{"formula": "HgCdSTe", "sg": "R3m", "case": "arsenic on the sulfur site, sublattice concentration 1/7", "xc": "HSE06", "calculated HOMO-LUMO gap [eV]": 0.000}
{"formula": "SnGe₅Si₂", "sg": "I-4", "case": "indium on the tin site, 20% In doping", "xc": "HSE06", "calculated HOMO-LUMO gap [eV]": 0.000}
{"formula": "In3AlAs4", "sg": "Amm2", "case": "neutral In vacancy (site 2 of 2), 32-atom cell", "xc": "LDA", "calculated HOMO-LUMO gap [eV]": 0.000}
{"formula": "In₆N₄PAs", "sg": "P3m1", "case": "neutral phosphorus antisite on the indium site (site 2 of 6), 36 atoms/cell", "xc": "MS1", "calculated HOMO-LUMO gap [eV]": 0.000}
{"formula": "SnH₂F₂", "sg": "P2₁", "case": "indium on the tin site, sublattice concentration 1/6", "xc": "DD-RSH-CAM", "calculated HOMO-LUMO gap [eV]": 3.397, "total spin magnetic moment of the cell [μ_B]": 1}
{"formula": "Ga6PAs2Sb3", "sg": "P3m1", "case": "neutral Sb-on-As antisite (site 1 of 2), 36-atom cell", "xc": "r2SCAN", "calculated HOMO-LUMO gap [eV]": 0.000}
{"formula": "HfPdSi", "sg": "Pnma", "case": "nickel on the palladium site, 25% Ni doping", "xc": "HSE06", "calculated HOMO-LUMO gap [eV]": 0.000}
{"formula": "Zn₂MnPN₄", "sg": "Fmm2", "case": "tin on the phosphorus site, sublattice concentration 1/4", "xc": "HSE06", "calculated HOMO-LUMO gap [eV]": 0.390, "total spin magnetic moment of the cell [μ_B]": 0.987, "largest local magnetic moment (spin contribution) [μ_B]": 3.902}
{"formula": "Hg₂Zn₅Te₇", "sg": "R3m", "case": "neutral tellurium self-interstitial, 42 atoms/cell", "xc": "LDA", "calculated HOMO-LUMO gap [eV]": 0.000}
{"formula": "La₂WO₆", "sg": "P2₁/c", "case": "neutral hydrogen interstitial, 36 atoms/cell", "xc": "CAM-B3LYP", "calculated HOMO-LUMO gap [eV]": 4.547, "total spin magnetic moment of the cell [μ_B]": 1, "largest local magnetic moment (spin contribution) [μ_B]": 0.474}
{"formula": "Cu₂HgGeS₂Se₂", "sg": "C2", "case": "iodine on the selenium site, sublattice concentration 1/8", "xc": "LDA", "calculated HOMO-LUMO gap [eV]": 0.000}
{"formula": "HgZnTe₂", "sg": "P3m1", "xc": "LDA", "calculated HOMO-LUMO gap [eV]": 0.039}
{"formula": "CdHgS2", "sg": "P3m1", "case": "Bi substituting for S (next to 4 Cd), 1 in 16", "xc": "HSE06", "remark": "doubtful: the moment doesn't fit the electron count, so bands are partly filled on this k-mesh", "calculated HOMO-LUMO gap [eV]": 0.000, "total spin magnetic moment of the cell [μ_B]": 1.5, "largest local magnetic moment (spin contribution) [μ_B]": 0.428}
{"formula": "In₄Al₄P₃As₅", "sg": "Cm", "case": "cadmium on the indium site (site 2 of 4), sublattice concentration 1/8", "xc": "HSE06", "calculated HOMO-LUMO gap [eV]": 0.000}
{"formula": "Al6N3P2As", "sg": "Pm", "xc": "r2SCAN+D3(BJ)", "calculated HOMO-LUMO gap [eV]": 0.082}
{"formula": "La2FeSnO6", "sg": "R-3", "case": "Y substituting for La, 1 in 6", "xc": "HSE06", "remark": "not the ground state", "calculated HOMO-LUMO gap [eV]": 2.697, "total spin magnetic moment of the cell [μ_B]": 12, "largest local magnetic moment (spin contribution) [μ_B]": 3.622}